Simulation summary

r2SCAN shifted to the HSE06 gap run on Li2ErTmS4 (P2/m) finished: refractive index at 589 nm normal to the bc plane = 2.35, refractive index n_b at 589 nm = 2.47, index of refraction for c-polarized light (589 nm) = 2.47
r2SCAN+rVV10 run on GaAlSb2 (P-4m2) finished: V/N = 28.8 Å^3/atom